DFT results

| compound | space group | case | expt. | method | remark | result |
|---|---|---|---|---|---|---|
| AgPb | No. 221 | - | - | revPBE | - | electronic density of states near the Fermi level (within about 0.2 eV) 0.354 states/eV per atom; avg. Fermi velocity v_F 11.39 10⁵ m/s |
| rock-salt SnSe | Fm-3m | Ag substituting for Sn, 1 in 16 | - | SevenNet-0 (machine-learned potential) | - | substitutional energy 0.46 eV |
| ordered In0.5Al0.5N | No. 122 | (110) face, 10.0 Å thick film | In0.5Al0.5N (alloy, wurtzite, P63mc): optical gap 2.56 eV (film, sputtered on sapphire, degenerate n-type 10^20-10^21 cm-3, Burstein-Moss shifted) | GGA-PBEsol | - | calculated smallest direct gap 1.202 eV |
| In2AlGaMg2O8 | Pm | - | - | GGA-PBE | - | average distance d_avg from Ga to the 5 nearest atoms 1.966 Å; average distance d_avg from Al to the 5 nearest atoms 1.893 Å |
| In2B3N5 | No. 44 | carbon atom occupying a nitrogen lattice site (site 1 of 3), 10% C-doped | - | PBE+D3(BJ) | doubtful | total spin moment per cell 0.408 μ_B; largest atomic spin magnetic moment 0.113 μ_B |
| YTaW4 | F-43m | - | - | MACE-MPA-0 (machine-learned potential) | - | incompressibility 222 GPa |
| TiZrCN | No. 123 | neutral missing nitrogen atom, 32-atom host supercell, chemical potentials taken from the elemental phases | - | GGA-PBEsol | - | formation energy 2.62 eV |
| GeTiO4 | No. 113 | scandium atom occupying a titanium lattice site, 1 in every 4 substituted | - | AM05 | doubtful: it includes the strain energy of another functional's geometry | substitutional energy 1.12 eV |